Calculated properties

| Compound | Space group | Method | L* value | CIELAB red-green coordinate a* | b* (CIELAB color) | C*_ab |
|---|---|---|---|---|---|---|
| AuCu₃Sr₂Ge₄ | P4̄m2, #115 | r²SCAN | 79 | 0.00 | 28 | 28 |
| V2IrN | R3m | r²SCAN | 85 | -1 | -1 | 2 |
| ScGa | Cmcm | r²SCAN | 74 | 3 | 7 | 8 |
| Sn₂Au₄AgBa | R3̄m, #166 | r²SCAN | 83 | 2 | 5 | 5 |
| TiMoB4 | Immm | r²SCAN | 85 | -2 | 11 | 12 |
| InAu₄Ag₃ | I4/mmm, #139 | r²SCAN | 90 | 0.00 | 13 | 13 |
| RuNiScY | P4mm, #99 | r²SCAN | 73 | 4 | 4 | 6 |
| Ba₆O₅F | C2/m, #12 | r²SCAN | 20 | -4 | -17 | 17 |
| AgPt₃Hf₂ | P4mm, #99 | r²SCAN | 68 | -3 | -5 | 6 |
| GaPtNb₆ | I4/mmm, #139 | r²SCAN | 81 | 0.00 | 3 | 3 |
| MoNi4Pd3 | I4/mmm | r²SCAN | 87 | -1 | 0.00 | 1 |
| Pd₆SrSi₄ | P6̄m2, #187 | r²SCAN | 74 | 2 | 4 | 4 |
| W₂TeSe₃ | Pm, #6 | r²SCAN+rVV10 | 64 | 3 | -5 | 6 |
| Mo5B2As | I4/mcm | r²SCAN | 81 | 1 | 8 | 8 |
| Cu₇Si | Fm3̄m, #225 | r²SCAN | 84 | 2 | 3 | 3 |
| KBi2Cl8 | Cmmm | r²SCAN+rVV10 | 40 | 0.00 | -8 | 8 |
| ScRh4ZnGa2 | P4/mmm | r²SCAN | 76 | -5 | 4 | 7 |
| AlAu₂Zr₃ | P4/mmm, #123 | r²SCAN | 79 | 1 | 11 | 11 |
| PdZr₆Sb₂ | P6̄2m, #189 | r²SCAN | 78 | 0.00 | 5 | 5 |
| Cu₄Mg₃ | I4/mmm, #139 | r²SCAN | 87 | -3 | -3 | 4 |
| Y4PS2 | C2/m | r²SCAN | 65 | 3 | 8 | 9 |
| In₂Au₃Sb₂ | C2/m, #12 | r²SCAN | 85 | -1 | -1 | 1 |
| BiP | C2/m, #12 | r²SCAN+rVV10 | 81 | -1 | 13 | 13 |
| Ga₂Ni₇Ge₂ | P6̄m2, #187 | r²SCAN | 76 | 2 | 11 | 11 |
| PdPt2In2 | C2/c | r²SCAN | 79 | 2 | 11 | 11 |
| Sc₄AsTe₃ | Cmmm, #65 | r²SCAN | 59 | -1 | 2 | 2 |
| AgCuSrGe₂ | I4̄m2, #119 | r²SCAN | 68 | -3 | -4 | 5 |
| rocksalt BiSc | Fm3̄m, #225 | r²SCAN+rVV10 | 74 | 1 | -1 | 1 |
| Hf3Rh5 | Pbam | r²SCAN | 77 | 2 | 4 | 5 |
| IrRhFe₂ | P4/mmm, #123 | r²SCAN | 86 | -3 | 2 | 3 |
| Mn₂Si | P6̄2m, #189 | r²SCAN | 77 | 1 | 3 | 3 |
| RhRuCr₄ | F4̄3m, #216 | r²SCAN | 86 | -2 | 0.00 | 2 |